DFT results

Formula	Symmetry	Case	Functional	Remark	Result
fluorinated wurtzite ZnO(10-10), with 11.9 F per nm²	-	reaction Zn* + F* + Hacnac(g) → Zn(acnac)* + HF(g) (acnac = 4-iminopent-2-en-2-olate) at a top Zn atom (originally bonded to 4 F and 1 O), 1.34 nm² cell	ωB97M-V//r2SCAN+rVV10	not checked against measurements; the surface is metastable, as it has a lower form	reaction energy of the ligand's uptake -0.65 eV
Mo2N	I41/amd	-	PBEsol + non-self-consistent spin-orbit coupling on rescaled r2SCAN geometries	not checked against measurements	bulk ballistic conductance per area at 300 K (along [100]) 0.941 ×10¹⁵ S/m²
ZrNiSi	Pnma, No. 62	r2SCAN structure, axes b < a < c	LAK + Boltzmann transport with a constant mean free path	not checked against measurements	transverse orbital magnetoresistance Δρ/ρ (averaged over three axes, with field times mean free path at 100 T nm) 3.1 %; transverse orbital magnetoresistance Δρ/ρ (averaged over three axes, with field times mean free path at 1000 T nm) 110 %; longitudinal orbital magnetoresistance Δρ/ρ (averaged over three axes, with field times mean free path at 100 T nm) 1.0 %; longitudinal orbital magnetoresistance Δρ/ρ (averaged over three axes, with field times mean free path at 1000 T nm) 14 %
OH-terminated amorphous Al2O3 (7.2 OH nm⁻²)	-	reaction [C2H5O]* + MoOCl4 → Cl* + [C2H5O]MoOCl3 at a full inhibitor layer of ethanol (bound by EtOH + OH* → C2H5O* + H2O; 5.4 per nm²), less one molecule per cell,, 1.11 nm² cell	optB88-vdW//r2SCAN+rVV10	not checked against measurements; in the adsorbed product the ligand only bridges to the surface; one patch of a glass that a learned potential made; the slab has a lower form	reaction energy (from the separated reactants to the adsorbed products) -0.75 eV
Pca21-phase HfO2 in which Zr fills adjacent cation planes normal to b in turn, on 50% of the cation sites	-	stress-free, Hf16Zr16O64 cell, single domain, axis 1 the long one and 3 along the polarization as counted from fluorite	r2SCAN+rVV10	not checked against measurements	elastic constant C11 396 GPa; elastic constant C22 405 GPa; elastic constant C33 392 GPa; elastic constant C23 131 GPa; elastic constant C13 116 GPa; elastic constant C12 154 GPa
a-InGaZnO (In:Ga:Zn = 10:1:1)	-	In atom (bonded to 6 O; 3.80 Å from the defect) at interstitial H (charge -1; as a hydroxyl; nearest metals In at 2.4 Å, In at 2.5 Å, In at 2.6 Å, In at 2.9 Å and In at 3.1 Å)	r2SCAN	not checked against measurements; a learned potential made the glass; it may ionize in a larger cell; metals trap two of the electrons, and in HSE06 such forms are almost never as stable as charge +1; without the cell's charged background, about 0.2 eV higher per unit of positive charge; with the core hole its sign may differ	initial-state In 1s binding-energy shift (relative to its element's mean in the defect-free film) 0.00 eV; initial-state In 1s binding-energy shift (relative to the same atom without the defect) -0.03 eV
Ti3O	P-31c, No. 163	-	optB88-vdW//rev-vdW-DF2	not checked against measurements	harmonic enthalpy of formation at 298 K (from solid Ti and O2 gas at 1 bar) -1.519 eV/atom
α-cristobalite SiO2(101) surface with 4.9 single silanol groups per nm²	-	intact adsorbed BuSH, coverage 0.61 per nm²	r2SCAN on r2SCAN+rVV10 geometries	-	shift of the vacuum level by the adsorbate (relative to the adsorbate-free surface) -0.29 eV
P21/c phase of HfO2	-	stress-free	r2SCAN	not checked against measurements	energy relative to the polar Pca21 phase -61.7 meV per formula unit
amorphous In-Ga-O with In:Ga = 3:1	-	O atom (bonded to 3 In and 1 Ga at 1.87 to 2.45 Å), defect-free, quenched sample 2	HSE06 on r2SCAN geometries	such values missed their lab check; a learned potential made the glass	quadrupole coupling C_Q of ¹⁷O 2.67 MHz
amorphous In-Ga oxide (In:Ga = 1:2)	-	Ga atom (bonded to 4 O and 1 H; to 5 O without the defect; 2.08 Å from the defect) at an O vacancy holding one H (charge +1; as H on metal; the missing O was bonded to 1 In and 3 Ga; nearest metals Ga at 2.1 Å, Ga at 2.1 Å, In at 2.2 Å, Ga at 2.4 Å and Ga at 3.2 Å)	r2SCAN	such values missed their lab check; a learned potential made the glass	quadrupole coupling C_Q of ⁷¹Ga -16.1 MHz; field-gradient asymmetry η 0.34
the gas-phase reaction ZnMe(NEtMe) → Zn(NEtMe) + Me	-	-	PBE0-D3(BJ)	the same calculation in ωB97M-V missed its lab check	bond dissociation enthalpy at 298 K 307.8 kJ/mol; reaction entropy at 298 K and 1 bar 151 J/(mol K)
O interstitial in amorphous InGaZnO4	-	at a site where it rests at charge 0 as a peroxide ion, with O bonded to Zn at 1.95 Å, Zn at 2.06 Å, and O bonded to Ga at 1.90 Å, In at 2.32 Å, Fermi level at the conduction band minimum, against ½O2	HSE06	a learned potential made the glass; not checked against measurements, and a related check on crystals missed; a single hole may be bound too weakly; one site in one model	formation energy (charge -1) 0.75 eV
clean NiAl(110)	-	Ti atom (bonded to 4 N, and to 2 Ni of the surface) of intact adsorbed Ti(NMe2)4, coverage 1.08 per nm²	r2SCAN ΔSCF on r2SCAN+rVV10 geometries	its lab check passed, but had no case like this; its calibration, in a metal, may not carry over; less sure for a transition metal in a compound	core-level Ti 2p3/2 binding energy (from the Fermi level, calibrated to one measured line) 455.34 eV
Sb incorporated on the Si sublattice at the CoSi2/3C-SiC coincidence interface (both crystals (111)-oriented and Si-terminated)	-	one solute atom per 1.10 nm², matched at 9:13 surface cells, rotated by 13.9°, SiC strained by 1.5% and 1.5%	RPBE	the same calculation in r2SCAN missed its lab check; an idealized interface, with no sites tried inside the SiC	Rice-Wang change in the work of separation per solute atom (negative if embrittling) (solute on the CoSi2 fracture surface) -1.82 eV
isolated neutral Sc–Se diatomic system	-	lowest electronic state found, relative to the separate atoms	scalar-relativistic ωB97M-V	not checked against measurements	interaction energy (0.6 Å apart) 704.3 eV; interaction energy (0.7 Å apart) 431.1 eV; interaction energy (0.8 Å apart) 277.2 eV; interaction energy (0.9 Å apart) 180.6 eV; interaction energy (1 Å apart) 117.2 eV; interaction energy (1.1 Å apart) 75.90 eV